crystal, space group, functional, net moment [μB/atom]
FePt4Zn, P4/mmm, DFT-HSE06, 0.7
Mn2Ir4GaAl, P4/mmm, PBEsol+SOC, 1.0